At the PET-OMAD-S (machine-learned potential) level, AgAl3 [P4/mmm] ((001) plane strained biaxially by -2%) shows a lowest ω_opt(Γ) (< 0 if imaginary) of 81.48 1/cm.